r2SCAN+rVV10 predicts that the reaction Zn(CH3)2(g) → ZnCH3* + CH3* (dissociative adsorption; ZnCH3 goes to the P atom and CH3 to the In atom) at two top atoms that surface each other across a trough (bare In and bare P) on clean InP(110) (1.47 nm² cell) has a q_B(reacting In, TS) of 0.99 e, a q_B(reacting P, TS) of -0.96 e, a q_B(reacting Zn, TS) of 0.82 e and a q_B(reacting C, TS) of -0.53 e.

HISS predicts that the •Si≡Si3 defect near the Al2O3/Si(001) interface (0.5 Å into the Si from interface 2, the lower (001) face of Si against Al2O3, total charge +1, reaction: Si-H + H in a bond of the channel → bare Si + H2) (remark: one path at one site in one model; the same calculation in HSE06 missed its lab check) has a forward energy barrier of 0.97 eV, a reverse barrier of 0.57 eV and an energy of reaction (final minus initial state) of 0.40 eV.

ωB97M-V//ωB97X-D3(BJ) gives the gas-phase dissociative ionization e⁻ + GaMe2(NEt2) → GaMe(NEt2) + CH3⁺ + 2 e⁻ (remark: not checked against measurements) a thermodynamic threshold energy at 0 K of 13.04 eV.

r2SCAN+rVV10 predicts that h-BN (monolayer, freestanding) with C_B and an adjacent H adatom (remark: such values missed their lab check) has an E(-1/0) - E_VBM of 5.76 eV and a (0/-1) charge transition level relative to the vacuum level of -0.28 eV.

DFT (r2SCAN) gives N(O)-Ta(Sn) in rutile SnO2 (charge 0) a Bader charge of one O atom 2.1 Å from the defect center of -1.28 e, an average Bader charge of 2 O atoms 2.3 Å from the defect center of -1.28 e, a Bader charge of one O atom 2.4 Å from the defect center of -1.27 e, a Bader charge of one Sn atom 2.5 Å from the defect center of 2.52 e, a Bader charge of one Sn atom 2.8 Å from the defect center of 2.52 e and an average Bader charge of 3 O atoms 3.1 Å from the defect center of -1.29 e.

PBE0-D3(BJ)//ωB97X-D3(BJ) predicts that the gas-phase dissociative ionization e⁻ + CHI → CH⁺ + I + 2 e⁻ (remark: a ground state's spin is unsure) has a thermodynamic threshold energy at 0 K of 13.79 eV.

HSE06 (relaxed in HSE06) gives the O-site Cl dopant in amorphous InGaZnO (In/Ga/Zn = 2/2/1) (at an O site originally bonded to In at 2.04 Å, In at 2.06 Å, In at 2.07 Å) (remark: a learned potential made the glass; not checked against measurements; one site in one model) an E_CBM - E(-1/+1) of -0.67 eV.

rev-vdW-DF2 on r2SCAN+rVV10 geometries gives one In atom on free-standing graphene with a six-atom hole (one ring) whose 6 rim atoms each carry one H (remark: not checked against measurements) a ΔE‡ for passage through the sheet, relative to the landing site of 2.29 eV.

binary-encounter-Bethe (BEB) theory on Hartree-Fock orbitals with an ωB97M-V threshold predicts that gaseous VO(OMe)2 (name: dimethoxooxovanadium) (remark: not checked against measurements; its ionization threshold is unsure; Hartree-Fock's electronic state may differ from DFT's) has a σ_ion (total, electron impact, 70 eV) of 12.7 Å², a σ_ion (total, electron impact, 100 eV) of 12.9 Å², a σ_ion (total, electron impact, 200 eV) of 11.0 Å², a σ_ion (total, electron impact, 500 eV) of 6.82 Å² and a σ_ion (total, electron impact, 1000 eV) of 4.23 Å².

r2SCAN+rVV10//rev-vdW-DF2 predicts that formation of TiCl3* and H2* from TiHCl3* and H* on Al-terminated γ-TiAl(110) (remark: the same calculation in rev-vdW-DF2 missed its lab check; the saddle is only one stage's, and another may be higher; DFT didn't follow the whole path; the slab's lower magnetic state isn't used) has a transition-state energy relative to the separately adsorbed reactants of 1.54 eV.

rev-vdW-DF2//r2SCAN+rVV10 predicts that the reaction O-MoCl4* + NH3 → O-MoCl3(NH2)* + HCl (co-reactant's ligand exchange; following O-H* + MoCl5 → O-MoCl4* + HCl; the grafted Mo is bonded to one O of the surface) on α-cristobalite SiO2(101) terminated by 4.9 non-geminal single silanol groups per nm² (1.63 nm² cell) (remark: not checked against measurements) has a ΔE_ads before reaction (negative if bound) of -1.38 eV, an energy change on going from the separated reactants to the separated products of 0.38 eV, an energy of the separated products relative to the separated reactants, at the best site found of 0.07 eV, a ΔE_rxn from the separated reactants to the adsorbed products, prior to desorption of -0.11 eV and an energy of desorption of the gaseous product of 0.49 eV.

DD-PBE0 on HSE06 geometries gives Fe on Ga's site next to interstitial H in wurtzite GaN (P63mc) (charge 0, spin 2, about Cs symmetry, nucleus: Ga with 4 N at 1.93 to 1.96 Å, 2.75 Å from the atom with the most spin, mean of 2 alike) (remark: the isotropic part lacks core polarization) an A_iso(⁶⁹Ga) of 5.31 MHz and a dipolar hyperfine coupling T(⁶⁹Ga) (A∥ = A_iso + 2T) of 0.72 MHz.

rev-vdW-DF2 predicts that Zr-doped 2H-MoS2 monolayer (free-standing) with Zr replacing Mo and a neighbouring adsorbed H atom (remark: the same atoms are lower as another defect; not checked against measurements) has a pair binding energy for neutral defects (energy released on pairing) of 1.43 eV.

optB88-vdW//rev-vdW-DF2 predicts that adsorbed SiH2SiH2 on the Si termination of C49-TiSi2(021) (indexed with a < c < b) (remark: the same calculation in rev-vdW-DF2 missed its lab check) has a formation energy ΔE_f with respect to gaseous SiH4 and H2 of -1.46 eV.

DFT (r2SCAN) predicts that the recoil ejection of N from the surface of adsorbate-free HfN(100) (kick along the outward normal to the N atom, which has 5 N-Hf bonds to the surface and is outermost, 0.82 nm² cell at 0 K) has a mean length of its N-Hf bonds to the surface (before the kick) of 2.27 Å, an atoms-in-molecules (AIM) charge on the kicked N before the impulse of -1.91 e and an avg. Bader charge (bonded Hf neighbors, pre-kick) of 1.96 e.

B2GP-PLYP-D3(BJ)//ωB97X-D3(BJ) predicts that the process e⁻ + Al(NCO)3 → Al(NCO)2⁻ + NCO (DEA, gas phase) (remark: not checked against measurements) has a thermodynamic threshold energy at 0 K of 3.10 eV.

r2SCAN+rVV10 predicts that the reaction Mo(CO)6 → Mo(CO)5* + CO* at a full inhibitor layer of bis(dimethylamino)dimethylsilane (bound by SiMe2(NMe2)2 → SiC4H12N* + C2H6N*; 1.3 per nm²), less one molecule per cell, on pristine W(110) (1.48 nm² cell) (remark: an unconfirmed saddle) has a r‡(Mo–C) for the reacting atoms of 2.51 Å, a r‡(Mo–W) for the reacting atoms of 2.89 Å and a r‡(C–W) for the reacting atoms of 2.75 Å.

hybrid DFT (HSE06) gives substitutional Re on the Mo site in freestanding 2H-MoTe2 monolayer (remark: a hybrid suits the metal reservoir poorly; a lower bound, as the guest's own compounds aren't counted; not checked against measurements) a formation enthalpy of the neutral defect, ΔH_f(q = 0), Mo-rich, Re chemical potential set by hcp Re of 1.36 eV and a formation enthalpy of the neutral defect, ΔH_f(q = 0), Te-rich, Re chemical potential set by hcp Re of 0.36 eV.

CCSD(T)//ωB97X-D3(BJ) predicts that the gas-phase dissociative electron attachment e⁻ + MgEt(NH2) → MgEt + NH2⁻ (remark: not checked against measurements) has a thermodynamic threshold energy at 0 K of 2.91 eV.

DFT (r2SCAN) gives an O atom (bonded to 2 Ga and 1 Zn at 1.84 to 1.93 Å) in amorphous mixed oxide of indium, gallium and zinc in the atomic proportions 1:3:2 (defect-free, quenched sample 4) (remark: such values missed their lab check; a learned potential made the glass) a NQCC C_Q for ¹⁷O of 4.76 MHz and an asymmetry parameter η of the electric field gradient tensor of 0.57.

HSE06 at r2SCAN's lattice predicts that C(Si)-Zn(Si) in diamond cubic Si (Fd-3m, #227) (charge 0, C3v symmetry, local vibrational mode: the highest of 2, 2-fold degenerate) (remark: another spin is lower in r2SCAN) has a vibrational wavenumber in the harmonic approximation using a cell with 64 sites and a single k point of 665 cm^-1.

a collision-limit estimate on PBE0-D3(BJ) gives the gas-phase reaction Mo(nPr)Cl5 → MoCl5 + nPr (remark: not checked against measurements; at the collision or kT/h limit) a log10 of an upper bound on the high-pressure rate constant in s⁻¹ at 200 °C of 13.0 and a log10 of an upper bound on the high-pressure rate constant in s⁻¹ at 300 °C of 13.1.

PBEsol on r2SCAN+rVV10 geometries gives perovskite-structured BaTiO3 ((110) film clamped to the lattice of SrRuO3, space group Amm2, pseudocubic axes a ≤ b) (remark: not checked against measurements) an average a-axis dynamical effective charge of barium of 2.82 e, a mean barium dynamical effective charge along the b axis of 2.82 e, a mean Ba Born charge Z* parallel to the c axis of 2.77 e, an average a-axis dynamical effective charge of titanium of 6.21 e, a mean titanium dynamical effective charge along the b axis of 6.21 e and a mean Ti Born charge Z* parallel to the c axis of 7.04 e.

harmonic transition-state theory on rev-vdW-DF2 gives the decomposition of *CH3C to *CH3 and *C over PtSi(011) with Si termination (axis convention b < a < c) (remark: this method missed its lab check on barriers; the surface itself rearranges) a lg(k_fwd/s⁻¹) at 200 °C of -14.4, a lg(k_fwd/s⁻¹) at 300 °C of -9.5 and a lg(k_fwd/s⁻¹) at 400 °C of -6.0.

r2SCAN+rVV10 predicts that an O atom (in C5HF6O2; bonded to C, and to Al of the surface; one of 2 alike) of reacted hexafluoroacetylacetone (enol) (split into C5HF6O2 (on Al) and H (on O)) on Al2O3(0001) (α phase, clean surface) (coverage 0.73 per nm²) (remark: other products may be lower) has an O-C bond distance of 1.27 Å, an adsorbate–surface O–Al bond length of 1.84 Å and a height along the surface normal, measured from the adsorbate-free slab's topmost heavy atom of 2.1 Å.

DFT (r2SCAN) predicts that an O atom (neighbours Ga at 1.82 Å (which has 4 O), Ga at 1.89 Å (3 O), Zn at 2.22 Å (4 O), Zn at 2.35 Å (4 O); 3.77 Å from the defect) at an O vacancy holding one H (charge 0; as H on metal; the missing O was bonded to 2 Ga and 1 Zn; nearest metals Ga at 1.9 Å, Ga at 2.0 Å, Ga at 2.5 Å, Zn at 2.5 Å and Zn at 3.1 Å) in amorphous Ga-Zn oxide (Ga:Zn = 1:5) (remark: a learned potential made the glass; this form is never the stable one in HSE06) has an integrated s spin density within the atom's PAW sphere of 0.002 electrons and a p contribution to the atom's net spin in its projector augmented-wave (PAW) sphere of 0.061 electrons.

r2SCAN+rVV10 predicts that tetragonal (P42/nmc) ZrO2 with Gd on 12.5% of the cation sites and compensating vacancies on 3.12% of the O sites (clamped to the polar phase's (111) plane at +2% biaxial strain, in its own lowest orientation, one quasi-random Zr28Gd4O62 cell) (remark: not checked against measurements; the tetragonal cell is distorted, and is tetragonal only on average; 4f levels left out) has a theoretical bandgap energy (counting any defect levels) of 4.36 eV.

r2SCAN on HSE06 geometries gives V(C)-V(Si) in 3C-SiC (F-43m, #216) (3C polytype, charge 0, spin 1, about C3v symmetry, nucleus: Si with 4 C at 1.88 to 1.89 Å, 4.72 Å from the atom with the most spin, mean of 3 alike) a spin density integrated over the atom's Voronoi cell of -0.001 electrons.

B3LYP-D4/C-PCM with no outer waters gives aqueous [As(C2H4NO2)(OH)2] (seesaw, singlet, ligand bound by 1 amine N and 1 carboxyl O; ligand, in any protonation state: glycinate) an As-N(amino) bond length of 2.067 Å, a distance from the As center to the coordinated carboxyl oxygen of 2.470 Å, a shortest As–OH bond length of 1.797 Å and a d_max(As–OH) of 1.830 Å.

rev-vdW-DF2 gives the surface reaction SiCl3CH2CHCH2* → SiCl2CH2CHCH2* + Cl* on the Si-terminated IrSi(011) surface (axes b < a < c) a TS Si···Cl distance (bond cleavage) of 2.21 Å, a TS imaginary mode frequency with a frozen slab (absolute value) of 85 cm^-1, a net adsorbate charge at the transition state from Bader analysis of -0.93 e and a zero-point energy correction to the forward activation energy of -0.02 eV.

r2SCAN+rVV10//rev-vdW-DF2 gives the reaction MoOBr4* → MoBr4* + O* on Mo(321) (remark: this method puts whole depositions too far uphill) a ΔE_rxn (species adsorbed separately) of -1.77 eV.

DFT (r2SCAN) predicts that wurtzite Ga0.75Sc0.25N with B on 8.33% of the cation sites (stress-free, one quasi-random Ga32Sc12B4N48 cell, single domain) (remark: not checked against measurements) has an e33 of 1.47 C/m², an e31 of -0.40 C/m², an e15 of -0.24 C/m² and a clamped-film piezoelectric coefficient e31,f of -1.01 C/m².